Q: What does r²SCAN+rVV10 give for Sr2InSbSe5 in Cmc21?
A: The a-axis hole effective mass is 0.34 m₀, the c-axis hole mass mh,c is 0.45 m₀ and the hole effective mass along the b axis is 1.7 m₀.

Q: What does r²SCAN+rVV10 give for C26H34Cl2N6O4 in P-1, #2?
A: The a-axis hole effective mass is 3.5 m₀.

Task: estimate the r2SCAN meta-GGA result for alpha-ruthenium tetraphosphide in P21/c, #14.
Answer: hole mass 38° off the c-axis 0.41 m₀, hole effective mass along the b axis 0.66 m₀ and valence-band hole effective mass at an angle of 38° to the reciprocal axis a* 0.87 m₀

Task: estimate the r²SCAN+rVV10 result for C9H11AlO2S in P-1.
Answer: hole eff. mass (23° from a) 4.8 m₀, hole effective mass at 22° from [011] 12 m₀ and hole effective mass at 18° from the normal to the ac plane 21 m₀

Q: What does r2SCAN meta-GGA give for Cs3KZn2H8 in P-3m1?
A: The valence-band hole effective mass within the ab plane is 4.1 m₀ and the c-axis hole mass mh,c is 0.66 m₀.

Task: estimate the r²SCAN+rVV10 result for C9H16O5 in P21, #4.
Answer: hole effective mass along the b axis 6.8 m₀

Task: estimate the r²SCAN+rVV10 result for Bi2IrSe4Cl in C2/m.
Answer: valence-band hole effective mass at an angle of 18° to the reciprocal axis a* 0.58 m₀, hole effective mass along the b axis 0.60 m₀ and hole mass 18° off the c-axis 5.2 m₀

Q: What does r²SCAN+U give for Ba3Ti2VO9 in C2/m, #12?
A: The hole effective mass at 17° from [10−1] is 2.2 m₀, the hole effective mass along the b axis is 2.7 m₀ and the hole effective mass at 3° from [101] is 36 m₀.

Q: What does r²SCAN+rVV10 give for LiSc2Br6 in C2/c, #15?
A: The hole effective mass along the b axis is 5.3 m₀ and the hole eff. mass (10° from a) is 18 m₀.

Q: What does r²SCAN+U give for La2MgMoO6 in P-1?
A: The hole effective mass at 17° from the b axis is 9.7 m₀, the mh* (12° from c*) is 15 m₀ and the hole eff. mass (14° from a) is 30 m₀.

Task: estimate the r²SCAN+U result for RaCoO2Br in Cmcm, #63.
Answer: c-axis hole mass mh,c 2.6 m₀ and a-axis hole effective mass 21 m₀

Task: estimate the r²SCAN+rVV10 result for C16H15BrN2O in P-1, #2.
Answer: hole effective mass at 21° from [1−11] 2.6 m₀ and hole effective mass at 3° from the b axis 12 m₀